Computed values

MoTlOCl<sub>4</sub> in C2, monoclinic
functional: TASK
remark: doubtful
average electron effective mass: 4.00 m_e

Sn<sub>3</sub>Bi<sub>2</sub>Se<sub>3</sub>Te<sub>3</sub> in C2/m, monoclinic
functional: MACE-MPA-0 (machine-learned potential)
cell volume per atom: 32 Å³/atom

Mg-Zr-Ru-Rh compound MgZrRuRh in P-43m, cubic
functional: PBEsol
transverse wave speed c<sub>T</sub> in a polycrystalline solid: 3.018 km/s
elastic Debye temperature θ<sub>D</sub>: 399.1 K

C<sub>10</sub>H<sub>22</sub> in P-1, triclinic, pressure: 1 GPa
functional: r²SCAN+D3(BJ)
average electron effective mass: 0.79 m_e